Calculated properties

| formula | space group | system | theory | distance from the Zn atom to its nearest neighbour, Te (charge -1) [Å] | displacement of the Zn atom from the lattice site (charge -1) [Å] |
|---|---|---|---|---|---|
| rhombohedral antimony telluride | R-3m | Zn_Sb | DD-RSH-CAM | 2.68 | 0.63 |